| formula | space group | system | functional | result |
|---|---|---|---|---|
| Sc2SbSe | P4/mmm, #123 | - | PBEsol | energy of formation -1.30 eV per atom |
| ordered Mg0.5Cd0.5S0.25Te0.75 | Cm, #8 | ε_biax = -2.4% in the (001) plane | r2SCAN | lattice constant a 14.50 Å; lattice constant b 4.359 Å; lattice constant c 7.916 Å; density 4.621 g/cm³; mean distance to the nearest neighbour 2.644 Å; shortest distance from S to its first shell of neighbours 2.516 Å |
| ordered W0.25Mo0.75N | P-3m1, #164 | - | HSE06 | energy of formation -0.31 eV per atom |
| Ti3ZrRu4 | Pmmm | - | PBEsol | density of states within about 0.2 eV of the Fermi level 0.280 states/eV per atom; shear modulus (Hill average) 105.0 GPa; Young's modulus (Hill average) 272.0 GPa; Poisson's ratio (Hill average) 0.296; longitudinal speed of sound in a polycrystal 6.364 km/s; transverse speed of sound in a polycrystal 3.426 km/s |
| Sc4P3Se | Pm-3m, #221 | - | SevenNet-l3i5 (machine-learned potential) | bulk modulus 104 GPa |
| Mg2Hg4Se5S | Cm, #8 | - | r2SCAN | hole mass (harmonic mean over directions) 0.244 m_e; highest zone-centre vibration of the computed cell 339.9 cm⁻¹; energy of mixing from MgHg2S3 and MgHg2Se3 in the Cmc21 structure -4.376 meV/atom |
| Ba6SeSTe4 | C2/m, #12 | - | HSE06 | calculated smallest direct gap 2.540 eV |
| PdNiGaAl | P4mm, #99 | - | r2SCAN | energy of formation -0.62 eV per atom |